Computed values

Calculations on an O atom (bonded to 2 In and 2 Zn at 2.02 to 2.20 Å) in amorphous indium-zinc oxide (2:1 In:Zn) (undefected host, quenched structure no. 3) with HSE06 on r2SCAN geometries (remark: such values missed their lab check; a learned potential made the glass) yield a ¹⁷O quadrupolar coupling constant C_Q of -3.27 MHz.
With r2SCAN, we obtain for the recoil ejection of I from the surface of Si(100)-(2×1), with one H on each dimer atom, then modified (H replaced by I: 5.1 per nm²) (kick along the outward normal to the I atom, which has 1 I-Si bond to the surface and is outermost, 1.18 nm² cell at 0 K) (remark: this method missed its lab check on differences between elements' cohesive energies) an energy to remove a neutral I atom to infinity without relaxation of 2.90 eV.
Calculations on C_Se–V_Se complex with both defects in the same Se plane of free-standing monolayer 2H-MoSe₂ with r2SCAN+rVV10 (remark: not checked against measurements) yield a binding energy of the complex (neutral pair from neutral constituents, positive means attraction) of -0.02 eV.
With r2SCAN, we obtain for rock-salt AlN co-doped with 12.5 at.% In and 12.5 at.% Gd (cation basis) (fully relaxed, single Al₃₆In₆Gd₆N₄₈ SQS) (remark: the same calculation in r2SCAN+rVV10 missed its lab check) an energy above the wurtzite phase of 486.1 meV per formula unit.
Calculations on nickel interstitial in amorphous ZnSnO₃ (εF = Eg/2, referenced to the VBM) with DD-PBE0 on r2SCAN geometries (remark: not checked against measurements; a learned potential made the glass) yield a most stable charge state of 2 e.
Calculations on a regular O atom near the interface of SiO2 on the polar faces of 4H-SiC (0.9 Å into the amorphous SiO2 from interface 1, the Si face, (0001), of 4H-SiC against SiO2, total charge +1, reaction: H in a bond of the channel → H on the interface's O) with r2SCAN (remark: one path at one site in one model; the reactants have a lower arrangement; not checked against measurements) yield a barrier for the forward reaction of 0.48 eV and a reaction energy, ΔE of -0.63 eV.
Calculations on a C atom (in C8H17CoN2; bonded to 2 N and C) of the adsorbed product of the step O-H* + Co(iPr-amd)2 → O-Co(iPr-amd)* + HiPr-amd (iPr-amd = N,N'-diisopropylacetamidinato) on α-cristobalite SiO₂(101) surface with 4.9 single silanol groups per nm² (surface coverage 0.61 nm⁻²) with r2SCAN ΔSCF on r2SCAN+rVV10 geometries (remark: not checked against measurements; the product may have lower forms; less sure, as electrons probably drifted into a level that the hole pulls down) yield a C 1s core-level shift with respect to C bound to 4 H atoms in gaseous CH₄ of 1.13 eV and a final-state term of ΔBE(C 1s) vs. gas-phase CH₄ (reference C bonded to 4 H) of -2.21 eV.
With r2SCAN+rVV10, we obtain for the reaction Mg-O + HCl → Mg-Cl + H-O of one molecule with one Mg-O bond in MgSiO₃ with an amorphous structure (single representative site, r(Mg–O) = 1.92 Å, 6 O on the attacked Mg, 1 Si + 2 Mg on the leaving O, angles to the bond 127°/128°) (remark: this method missed its lab check on reaction energies; a learned potential made the glass; other bonds change too; the search is unsure in glasses with a metal; the molecule falls apart with no barrier; includes a lasting rearrangement of the glass) a reaction energy relative to the gas-phase molecule and the pristine glass (negative = exothermic) of -0.04 eV.
Calculations on an O atom (bonded to 3 Ga at 1.87 to 1.95 Å) in amorphous Ga2O3 (defect-free, quenched sample 5) with r2SCAN (remark: such values missed their lab check; a learned potential made the glass) yield a ¹⁷O quadrupolar coupling constant C_Q of 5.56 MHz and a ηQ of 0.43.
With HSE06, we obtain for vanadium (V, which isn't a vacancy) on Al's site in α-Al2O3 [R-3c] (charge 0, spin 1, about C3 symmetry, nucleus: Al with 6 O at 1.84 to 1.98 Å, 3.24 Å from the atom with the most spin, mean of 3 alike) an e²qQ/h of ²⁷Al of 2.36 MHz, a quadrupolar asymmetry parameter ηQ of 0.71, a local spin population from Voronoi analysis of 0.002 electrons, a PAW-sphere s spin population of the atom of 0.001 electrons, a PAW-sphere p spin population of the atom of 0.001 electrons and a Nd↑ − Nd↓ in the atom's PAW sphere of 0.001 electrons.
Calculations on gaseous CH2=CF (name: 1-fluorovinyl radical) with binary-encounter-Bethe (BEB) theory on G0W0 levels//ωB97X-D3(BJ) (remark: not checked against measurements) yield a rate coefficient for ionization by electron impact (Maxwell–Boltzmann distribution, k_BT_e = 2 eV) of 9.1e-17 m³/s, a rate coefficient for ionization by electron impact (Maxwell–Boltzmann distribution, k_BT_e = 3 eV) of 8e-16 m³/s, a rate coefficient for ionization by electron impact (Maxwell–Boltzmann distribution, k_BT_e = 5 eV) of 5.6e-15 m³/s and a rate coefficient for ionization by electron impact (Maxwell–Boltzmann distribution, k_BT_e = 10 eV) of 3.2e-14 m³/s.
Calculations on Al replacing Sn (Al_Sn) in ordered inverse spinel Zn₂SnO₄ [#91] (μi = μi(pure element) for every species) with rev-vdW-DF2 with HSE06 band edges (remark: not checked against measurements) yield a ΔHf (EF = E_VBM + Eg/2) of -2.16 eV and an energetically most favorable charge state, Fermi level halfway between VBM and CBM of -1 e.
Calculations on the reaction MoO₂(acac)2* → MoO(acac)2* + O* on Mo(110) precovered with 24.0 B per nm² (1.75 nm² cell, acac: acetylacetonate) with RPBE//rev-vdW-DF2 (remark: the barrier may be too high, as the path starts above the reactants' lowest state; the search may have missed a lower arrangement of the layer) yield a TS energy vs. gas-phase reactant of 0.31 eV.
Calculations on bulk ZnSe (F-43m) in which As substitutes for 6.25% of the Se (N_As = 1.4×10²¹ cm⁻³) (periodic neutral impurities, r2SCAN lattice of the undoped host, spin-orbit coupling neglected) with r2SCAN (remark: not checked against measurements) yield a VBM position above EF in the charged, jellium-compensated undoped cell with the same hole count of 0.223 eV.
With PBEsol on r2SCAN geometries, we obtain for one impact of a neutral 5 eV O atom on rearranged a-Si₃N₄ slab with NH₂ and NH species (perpendicular impact, aimed 1.12 Å laterally from a N atom 4.2 Å beneath the top and 0.41 Å from a Si atom 5.2 Å beneath the top, 0 K slab, at the instant of greatest force on the projectile) (remark: not checked against measurements; one trajectory, not a mean; a learned potential made the glass) a potential energy V (zero for the slab at rest with the projectile far away) of 0.02 eV.
Calculations on hydrogen loss from adsorbed CH₃CH₂OH (CH₃CH₂OH* → CH₃CH₂O* + H*) on the Ru(0001) slab carrying 1.9 preadsorbed C5H4Me groups per nm² (surface cell area 1.59 nm²) with RPBE//rev-vdW-DF2 (remark: not checked against measurements) yield an energy change of the surface reaction, each species adsorbed on its own of -0.51 eV.